ZnCu2I4 (#111) | hybrid DFT (HSE06) | E_f: -0.6 eV/atom
boron nitride (BN) (#187), -1.5% uniaxial strain along [1-100] | rVV10 | lowest Γ-point phonon frequency excluding acoustic modes (imaginary reported as negative): 45.45 cm^-1
InGa4AlP6 (P3m1) | GFN1-xTB (tight binding) | lowest Γ-point phonon frequency excluding acoustic modes (imaginary reported as negative): 38.91 cm^-1
LuSr2AsO6 (#225) | DSH | theoretical VBM–CBM gap: 7.0 eV
Au2AgCd (P4/mmm) | hybrid DFT (HSE06) | volume: 18 Å3/atom
Mg5Sr (#191) | hybrid DFT (HSE06) | density of states N(E) averaged over approximately EF ± 0.2 eV: 0.543 states/eV per atom | Voigt–Reuss–Hill shear modulus: 17.97 GPa | Young's modulus E in the Hill approximation: 44.90 GPa | stiffness matrix element C11: 47.05 GPa | stiffness matrix element C12: 23.43 GPa | stiffness matrix element C13: 15.46 GPa
InGa5AlP7 (R3m) | PET-MAD-S 1.6 (machine-learned potential) | lowest Γ-point phonon frequency excluding acoustic modes (imaginary reported as negative): 38.79 cm^-1
AuY2Mg (#123) | DFT (r2SCAN) | phonon-limited basal-plane resistivity at 300 K: 36.47 μΩ·cm | phonon-limited resistivity along the c axis at 300 K: 57.37 μΩ·cm | electron-phonon interaction constant lambda: 0.545 | mean free path of electrons at 300 K: 3.637 nm